SeTe₅Zr₃ (space group P3m1, No. 156)
functional: HSE06+D3(BJ)
theoretical energy band gap: 0.0 eV

Sc4BiSb3Se4 (space group I4mm)
functional: optB88-vdW
theoretical energy band gap: 0.0 eV

SrAuGe3 (space group I4mm)
functional: DFT-LDA
theoretical energy band gap: 0.0 eV

ordered GaP₀.₈Sb₀.₂ (space group R3m, No. 160), constrained to the In₅P₄Sb lattice
functional: HSE06 hybrid DFT
theoretical energy band gap: 0.0 eV

Cd7HgSe8 (space group P3m1), on the lattice of Cd7HgS8
functional: DD-PBE0
theoretical energy band gap: 1.4 eV

BaAu2O2 (space group I41/amd)
functional: HSE06 hybrid DFT
theoretical energy band gap: 2.7 eV

chalcopyrite CuGaS₂
functional: GW (G0W0 from HSE06)
theoretical energy band gap: 2.1 eV
experimental value: band gap 2.43 eV (chalcopyrite, direct)

CN₃NbW₃ (space group Amm2, No. 38)
functional: optPBE-vdW
theoretical energy band gap: 0.0 eV

Co₂CuNb₃ (space group P3̄m1, No. 164), +2% uniaxial deformation along [112̄0]
functional: HISS
theoretical energy band gap: 0.0 eV

As₂Bi₆La₃Sb (space group C2/m, No. 12), biaxially strained by +0.5% in the (010) plane
functional: HSE06 hybrid DFT
theoretical energy band gap: 0.0 eV

TaTi3C2N2 (space group I4/mmm)
functional: HSE06 hybrid DFT
theoretical energy band gap: 0.0 eV

wurtzite InSb, [0001]–[11̄00] shear strain: +3%
functional: TPSS
remark: doubtful: the gap is so narrow that the bands may be crossed or inverted
theoretical energy band gap: 0.0 eV
experimental value: unstrained InSb (sphalerite, F-43m): band gap 0.17 eV (300 K, direct)